Calculated properties

r²SCAN run on gallium zinc oxide (amorphous, 1 Ga per 1 Zn), O atom (bonded to 3 Ga and 1 Zn; to 2 Ga and 1 Zn without the defect; 2.33 Å from the defect) at an O vacancy holding two H (charge +2; as one H on metal and a hydroxyl; the missing O was bonded to 2 Ga and 1 Zn; nearest metals Ga at 1.7 Å, Ga at 1.9 Å, Zn at 2.3 Å, Zn at 2.7 Å and Ga at 3.4 Å) (remark: not checked against measurements; a learned potential made the glass; without the cell's charged background, about 0.2 eV higher per unit of positive charge; with the core hole its sign may differ) finished: initial-state chemical shift of the O 1s binding energy from its mean in the defect-free film = 0.75 eV, initial-state O 1s core-level binding energy shift relative to the same atom in the defect-free structure = 0.85 eV
LAK on r2SCAN geometries run on amorphous In-Ga oxide (In:Ga = 2:1), O atom (bonded to 1 In and 3 Ga; 3.35 Å from the defect) at interstitial H (charge -1; as H on metal; nearest metals In at 1.7 Å, In at 2.7 Å, In at 2.9 Å, In at 3.3 Å and In at 3.4 Å) (remark: such values missed their lab check; a learned potential made the glass; usually not the lowest form at this charge; includes a lasting rearrangement of the glass) finished: ¹⁷O quadrupolar coupling constant C_Q = 2.92 MHz
ωB97M-V//ωB97X-D3(BJ) run on gas-phase reaction Ta((CH3)3CN)(N(CH3)2)3 + SiH2Cl2 ⟶ Ta(SiH2ClNC(CH3)3)(N(CH3)2)3Cl, an addition (remark: not checked against measurements) finished: ΔH_TS (298 K, singlet, step 1 of 2, vs. separated reactants) = -7.4 kJ/mol
PBEsol on r2SCAN geometries run on nickel monoaluminide (space group Pm-3m), vacancy-assisted La migration, substituting for Ni, as a complex with a vacant Ni site (remark: not checked against measurements; may not be converged with the cell's size; the host rearranges differently round the pair and the lone vacancy; in the lowest pair an atom of Al has filled the Ni vacancy and left its own site empty) finished: binding energy of the solute–vacancy pair (positive values mean binding) = 1.10 eV
r²SCAN run on N diffusion along the coincidence interface of Ir(111) with N-terminated wurtzite AlN(000-1), matched at 4:3 surface cells, rotated by 30°, AlN strained by 1% and 1% (remark: this method missed its lab check; an idealized interface) finished: ΔE_seg (reference: most stable solute site in bulk Ir, negative = segregation favored) = -1.74 eV
RPBE//rev-vdW-DF2 run on surface reaction Zr(C2H5)F3* → Zr(C2H4)F3* + H* on aluminum-terminated D023-ZrAl3(110) (remark: this method puts whole depositions too far uphill) finished: ΔE_rxn (species adsorbed separately) = 0.13 eV
optB88-vdW//rev-vdW-DF2 run on reaction TiCpCl* → TiCl* + (Cp)* on Si/Ti-terminated C54-TiSi2(131) (axes a < b < c) (remark: this method puts whole depositions too far uphill) finished: ΔE_rxn (species adsorbed separately) = 0.83 eV
HISS run on cubic yttrium sesquioxide, Ca_Y center, at the Y site with 6 O neighbors (average distance 2.28 Å), spin moment 2 μB in the +1 charge state and 1 μB in the 0 charge state (remark: the same atoms are lower as another defect; such values missed their lab check) finished: vertical emission energy for radiative electron capture at charge state +1 = 4.06 eV
r²SCAN run on aluminium antimonide (space group F-43m), V_Sb at the Sb core of the 30° Shockley partial dislocation, Burgers vector 1/6⟨112⟩, line along ⟨110⟩, glide plane (111), core structure: glide set, with its core atoms paired along the line, one defect per 17.5 Å of line (remark: this method missed its lab check in Si; includes the potential of a charged line, which depends on the cell) finished: binding energy to the dislocation (positive = attractive) at a Fermi level 0.14 eV above the VBM = 1.15 eV, binding energy to the dislocation (positive = attractive) at a Fermi level 0.78 eV above the VBM = 1.80 eV
PBEsol on HSE06 geometries run on ordered Hf0.5Zr0.5O2 (space group Pc), N_O–Al_Hf complex, ferroelectric orthorhombic phase with alternating (001) planes of Hf and Zr, q = +1, S = 1/2, at the O site neighboring 2 Hf and 1 Zr at 2.11 Å on average, near-C1 symmetry finished: combined contribution of all aluminum atoms to the net spin magnetisation = 0.00 electrons, combined contribution of all hafnium atoms to the net spin magnetisation = 0.01 electrons, combined contribution of all nitrogen atoms to the net spin magnetisation = 0.75 electrons, combined contribution of all oxygen atoms to the net spin magnetisation = 0.24 electrons, combined contribution of all zirconium atoms to the net spin magnetisation = 0.01 electrons
PBE0-D3(BJ) on r2SCAN+rVV10 geometries run on Na2Si2O5 in non-crystalline form, one He atom, at one cell's bottleneck, in a ring of 2 Na, 5 Si and 7 O atoms, centred 1.22 Å from the nearest atom of the undisturbed glass, closest contact He to O 2.36 Å (remark: not checked against measurements; a learned potential made the glass; bonds of the glass change) finished: energy barrier for permeation from the gas phase to the highest saddle point on the most favourable path through the glass = 0.34 eV, E_TS − E_min for diffusion (TS: highest point of the easiest path through the glass, min: lowest-energy site) = 0.36 eV
HSE06 on r2SCAN geometries run on Sb_Ti-doped cubic SrTiO3 (Pm-3m) at 6.25% Ti-site occupancy (1.0×10^21 cm^-3), periodic dopants in the neutral charge state, lattice vectors of the r2SCAN-relaxed undoped host, spin-orbit effects omitted (remark: not checked against measurements; forms that distort the whole host were lower) finished: root-mean-square matrix element for electron scattering by dopants, multiplied by the cell volume, at wavevector transfer 0.80 Å⁻¹ and 0.09 eV from the band edge = 57 eV Å³
ωB97M-V/C-PCM//B3LYP-D4 run on AlCl2(H2O)-AsH2 + H2O2 reaction in water (Al–As bond oxidation, cluster model of AlAs), stepwise oxidation mechanism, 3 additional explicit waters, etchant concentration 1 mol/L (remark: this method missed its lab check; includes the metal's uptake of water; the metal may hold too few waters) finished: Gibbs free energy of the reactant complex relative to the separated reactants at 25 °C = -2.3 kJ/mol, G_rel of the first TS (H transfer) at 25 °C, referenced to the free reactants = 48.1 kJ/mol, first-intermediate Gibbs energy relative to separated reactants, bond unbroken and no new group apart from water on the metal at 25 °C = -67.6 kJ/mol, Gibbs free energy of TS2 (Al–O bond formation) relative to the separated reactants at 25 °C = -13.5 kJ/mol, relative Gibbs energy ΔG of INT2 (bond uncleaved, incoming non-water group bound to the metal, 25 °C, separated reactants as zero) = -51.6 kJ/mol, free energy of the third transition state (2 hydrogen transfers) relative to the isolated reactants at 25 °C = -22.7 kJ/mol
r²SCAN run on Al3Pt2 (space group P-3m1), free-standing (10-10) slab, 0.44 nm thick,, 4 atomic planes, top and bottom surfaces terminated by aluminum (remark: not checked against measurements) finished: E − E_bulk per atom (0 K, μ of excess atoms set to that of metallic Al) = 0.622 eV/atom, surface energy per nominal area at 0 K (excess atoms referenced to Al metal) = 1.37 J/m^2
LDA run on vacancy-compensated Sr-doped Pca2₁ ZrO2, Sr on 6.25% of cation sites and vacancies on 3.12% of O sites, (001) film, equibiaxial strain +2%, one SQS realization (Zr30Sr2O62), lowest unconstrained path found for polarization switching in 32 f.u. (remark: not checked against measurements) finished: polarization reversal barrier = 27.5 meV per formula unit
RPBE//r2SCAN+rVV10 run on HF-loaded (1.0 per nm²) GaN(0001) with 75 % F coverage relative to top-layer Ga, reaction HF(g) → HF(surface, split or whole), surface unit cell of 1.05 nm² (remark: not checked against measurements; the polar slab has an unscreened field) finished: mean reaction energy between zero coverage and this coverage = -0.45 eV
r2SCAN+rVV10 on rev-vdW-DF2 geometries run on bare rutile TiO2(110), ordered monolayer of the thiol C2H6S (R-SH → RS* + H*, R = ethyl, H* on a surface anion), 5.23 molecules per nm², 2 per cell (remark: not checked against measurements; sensitive to the slab's thickness; not every molecule is bonded to the surface; protons moved, so the layer isn't quite the equation's product) finished: SAM formation energy per molecule vs the unfunctionalized surface and gas-phase precursor (negative if exothermic) = -0.84 eV
PBEsol run on polar orthorhombic (Pca21) HfO2 with Er on 6.25% of the cation sites and compensating vacancies on 1.56% of the O sites, (001) film at +2% biaxial strain, one quasi-random Hf30Er2O63 cell, uniform polarization reversal with the polar and spacer layers swapping roles (remark: not checked against measurements; probably an upper bound) finished: polarization reversal barrier = 17.5 meV per formula unit
PBEsol ΔSCF on r2SCAN+rVV10 geometries run on bare zinc-blende ZnS(110), surface Zn atom (bonded to 3 S, and to O of the adsorbate; 0.3 Å below the adsorbate-free surface's top heavy atom) beside intact adsorbed acetic acid, adsorbed at an areal density of 0.82/nm² (remark: its lab check passed, but had no case like this) finished: zinc 2p3/2 core-electron binding energy shift (ΔCEBE) from the same level in the substrate = -0.18 eV
r2SCAN+rVV10 with HSE06 band edges run on BiSbTe3 (space group P2/m), Ga on Sb's site, an ordered alloy (remark: a further charge may be stable; a charge may not be stable; a lower state may be missing; this method missed its lab check) finished: lowest value of q among the stable charge states = -2 e
PBE0-D3(BJ)/SMD//B3LYP-D4 run on aqueous cleavage of the Si-N bond of the silicon oxynitride cluster model Si(OSiH3)(NH2)2-NHSiH3 by HF with HCl, associative reaction path, 1 M etchant as a preformed complex, 3 added explicit waters (remark: this method missed its lab check) finished: free energy of adduct intermediate IM3 with respect to the isolated reactants at 25 °C = -122.6 kJ/mol, relative Gibbs energy of TS4 (Si-N bond breaking, 25 °C, separated reactants set to zero) = -90.6 kJ/mol, G_rel of the product complex (25 °C, reference: infinitely separated reactants) = -118.4 kJ/mol
PW6B95-D3(BJ)//ωB97X-D3(BJ) run on gaseous Mo(NHSi(NH2)3)(N(CH3)2)3 (remark: a ground state's spin is unsure) finished: S–T gap (E_triplet − E_singlet) = 10.6 kJ/mol
CCSD(T)//ωB97X-D3(BJ) run on the gas-phase ion-pair formation e⁻ + GeF4(OH2) → GeF4⁻ + H2O⁺ + e⁻ (remark: not checked against measurements) finished: thermochemical onset at 0 K = 11.56 eV
HSE06 on r2SCAN geometries run on amorphous InGaZnO4 with a low mass density of 4.75 g cm⁻³, O atom (bonded to 2 In, 1 Ga and 1 Zn; 2.75 Å from the defect) at an O vacancy holding two H (charge 0; as two H on metals; the missing O was bonded to 1 In and 3 Zn; nearest metals Zn at 1.8 Å, In at 1.9 Å, Zn at 2.0 Å, Zn at 3.2 Å and Zn at 3.2 Å) (remark: such values missed their lab check; a learned potential made the glass; includes a lasting rearrangement of the glass) finished: ¹⁷O quadrupolar coupling constant C_Q = 3.61 MHz